Pd3Sb2S2 [No. 199]
functional: MS1
density of states within about 0.4 eV of the Fermi level: 0.263 states/eV per atom

Cr2Co [No. 139], neutral chromium on the cobalt site, Co-rich limit, 27-atom supercell
functional: DFT-HSE06
remark: doubtful: it includes the strain energy of another functional's geometry
formation energy: -0.20 eV

Tl4ZrS4 [No. 12], cesium-on-thallium substitution (4-fold site), substituted fraction x = 1/12
functional: DFT (LDA)
remark: doubtful: it includes the strain energy of another functional's geometry
substitution energy: -1.36 eV

CeAgGe [No. 186]
functional: r2SCAN-L
remark: doubtful: it includes the strain energy of another functional's geometry
formation energy: -0.58 eV/atom